Computed values

Crystal  Space group  System  Method  Remark  Result
niobium disilicide  P6222, No. 180  point defect Ca_Si  RPBE on r2SCAN geometries  not checked against measurements  solution energy (against bulk Ca and bulk Si) 3.39 eV
single interstitial Hf atom in a-Ta50N32O18  -  atom relaxed after insertion at the largest voids, unweighted mean over sites  RPBE on r2SCAN geometries  not checked against measurements; a learned potential made the glass  solution energy (against bulk Hf) -0.68 eV
TiO2 in the amorphous state  -  one N2 molecule, guest in the most stable position of one cell, its centre 2.24 Å from the nearest atom of the empty glass, nearest guest–host pair N–Ti at 2.36 Å  r2SCAN+rVV10  not checked against measurements; a learned potential made the glass; bonds of the glass change  solution energy (from the free gas, negative if bound) 1.22 eV; zero-point correction to the solution energy 0.08 eV
Al3Ru2  I4/mmm, No. 139  point defect Br_i, lowest-energy site, Br coordinated by 2 Al and 4 Ru, host Al atoms pushed off their lattice sites, referenced to Br2 gas  PBEsol on rescaled r2SCAN geometries  not checked against measurements; the small cell strains the interstitial, raising its energy  solution energy (without zero-point energy) 5.69 eV; solution energy (with zero-point energy from r2SCAN) 5.73 eV